Computed values

formula, space group, case, method, remark, activation barrier for the jump [eV]
Cu, Fm-3m, "jump of one solute Ru atom into a neighboring Cu vacancy, 2.53 Å jump with fractional vector 0, 0.5, 0.5", r2SCAN, not checked against measurements; not relaxed in its magnetic state, 1.01